{"formula": "MgZn3Ge4Te12", "sg": "Pm", "xc": "PBEsol", "density [g/cm³]": 6.046, "mean distance to the nearest neighbour [Å]": 2.736, "lattice constant a [Å]": 9.756, "lattice constant b [Å]": 4.194, "lattice constant c [Å]": 13.71, "β of the conventional cell [°]": 90.88}
{"formula": "B6P (boron subphosphide)", "sg": "R-3m", "case": "Vac_B× defect (next to 5 B and 1 P), 28 atoms per supercell", "xc": "r2SCAN", "mean outward shift of the defect site's first shell of neighbours [Å]": 0.025, "largest shift of a host atom [Å]": 0.138}